Task: estimate the r2SCAN+rVV10 result for Sr3TiGeO7 in I4mm.
Answer: formation energy -3.07 eV/atom

Task: estimate the rev-vdW-DF2 result for ZrV3Se8 in R-3m, No. 166.
Answer: formation energy -0.82 eV/atom